{"formula": "pristine Ta(110)", "case": "Mo atom (bonded to 5 Cl, and to 4 Ta of the surface) of intact adsorbed MoCl5, surface coverage 0.81 nm⁻²", "xc": "r²SCAN ΔSCF on r²SCAN+rVV10 geometries", "remark": "not checked against measurements; at best metastable, as a reacted form is lower; less sure for a transition metal in a compound", "Mo 3d5/2 core-level shift vs. Mo bonded to 6 C in gaseous molybdenum hexacarbonyl (adsorbate-free surface work function added) [eV]": -2.28, "initial-state part of the Mo 3d5/2 shift (relative to Mo bonded to 6 C in gaseous hexacarbonylmolybdenum, after adding the adsorbate-free surface's work function) [eV]": 0.75, "final-state (screening) part of the Mo 3d5/2 shift (relative to Mo bonded to 6 C in gaseous hexacarbonylmolybdenum, after adding the adsorbate-free surface's work function) [eV]": -3.03}
{"formula": "pristine Ti(0001)", "case": "Mo atom (in Cl4Mo; bonded to 4 Cl, and to 3 Ti of the surface) of the adsorbed product of the step MoCl5 → MoCl4* + Cl*, surface coverage 0.84 nm⁻²", "xc": "RPBE ΔSCF on r²SCAN+rVV10 geometries", "remark": "not checked against measurements; the product may have lower forms; less sure for a transition metal in a compound", "Mo 3d5/2 core-level shift vs. Mo bonded to 6 C in gaseous molybdenum hexacarbonyl (adsorbate-free surface work function added) [eV]": -3.05}
{"formula": "pristine Cu(111)", "case": "Mo atom (in F5Mo; bonded to 5 F, and to Cu of the surface) of the adsorbed product of the step MoF6 → MoF5* + F*, surface coverage 1.14 nm⁻²", "xc": "r²SCAN ΔSCF on r²SCAN+rVV10 geometries", "remark": "not checked against measurements; may be in another magnetic state; the product may have lower forms; less sure for a transition metal in a compound", "XPS chemical shift of Mo 3d5/2 vs. Mo bonded to 6 F in MoF6(g) (adsorbate-free surface work function added) [eV]": -9.95, "Mo 3d5/2 binding-energy shift excluding final-state relaxation, with the pre-adsorption surface work function added (reference: Mo bonded to 6 F in gas-phase MoF6) [eV]": -3.97, "final-state (FS) term of the Mo 3d5/2 CLS (ref. Mo bound to 6 F in MoF6 gas, adsorbate-free surface WF added) [eV]": -5.98}
{"formula": "bare Mo(110)", "case": "Mo atom (bonded to 4 N, and to 2 Mo of the surface) of intact adsorbed Mo(NtBu)2(NMe2)2, coverage 0.65 per nm²", "xc": "PBEsol ΔSCF on r²SCAN+rVV10 geometries", "remark": "not checked against measurements; at best metastable, as a reacted form is lower; less sure for a transition metal in a compound", "core-level Mo 3d5/2 binding-energy shift (relative to Mo bonded to 4 N in gaseous Mo(NtBu)2(NMe2)2, after adding the adsorbate-free surface's work function) [eV]": -1.93}
{"formula": "pristine W(110)", "case": "Mo atom (bonded to 8 C, and to 4 W of the surface) of intact adsorbed Mo(C6H6)2, surface coverage 0.88 nm⁻²", "xc": "r²SCAN ΔSCF on r²SCAN+rVV10 geometries", "remark": "not checked against measurements; partly dissociated, with a bond stretched by over 18%; less sure for a transition metal in a compound", "XPS chemical shift of Mo 3d5/2 vs. Mo bonded to 12 C in Mo(C6H6)2(g) (adsorbate-free surface work function added) [eV]": 0.28, "Mo 3d5/2 binding-energy shift excluding final-state relaxation, with the pre-adsorption surface work function added (reference: Mo bonded to 12 C in gas-phase Mo(C6H6)2) [eV]": 3.04, "final-state (FS) term of the Mo 3d5/2 CLS (ref. Mo bound to 12 C in Mo(C6H6)2 gas, adsorbate-free surface WF added) [eV]": -2.76}
{"formula": "trimethylsilylated α-cristobalite SiO2(101) (2.4 OSiMe3/nm², 2.4 OH/nm²)", "case": "Mo atom (bonded to 5 Cl, and to O of the surface) of intact adsorbed MoCl5, surface coverage 0.61 nm⁻²", "xc": "PBEsol ΔSCF on r²SCAN+rVV10 geometries", "remark": "not checked against measurements; one of several forms of this termination; less sure, as electrons probably drifted into a level that the hole pulls down; about the mean of a spin-split line; functionals disagree widely; less sure for a transition metal in a compound", "Mo 3d5/2 XPS binding-energy shift relative to Mo bonded to 6 C in gas-phase molybdenum hexacarbonyl [eV]": 1.95}
{"formula": "pristine Rh(111)", "case": "Mo atom (in Cl2MoO; bonded to O and 2 Cl, and to 2 Rh of the surface) of reacted MoOCl4 (split into Cl2MoO (on Rh) and 2 × Cl (on Rh)), surface coverage 1.01 nm⁻²", "xc": "RPBE ΔSCF on r²SCAN+rVV10 geometries", "remark": "not checked against measurements; other products may be lower; less sure for a transition metal in a compound", "ΔBE(Mo 3d5/2) vs. Mo bonded to O and 4 Cl in MoOCl4(g) (adsorbate-free surface work function added) [eV]": -5.41}
{"formula": "clean cubic TaN(100) in a distorted geometry", "case": "Mo atom (bonded to O and 4 Cl, and to N and Ta of the surface) of intact adsorbed MoOCl4, surface coverage 0.65 nm⁻²", "xc": "PBEsol ΔSCF on r²SCAN+rVV10 geometries", "remark": "not checked against measurements; the thin slab distorts; the surface is metastable, as it has a lower form; partly dissociated, with a bond stretched by over 18%; the slab is probably too thin, so it may be 0.4 eV off; at best metastable, as a reacted form is lower; less sure for a transition metal in a compound", "ΔBE(Mo 3d5/2) vs. Mo bonded to O and 4 Cl in MoOCl4(g) (adsorbate-free surface work function added) [eV]": -7.66}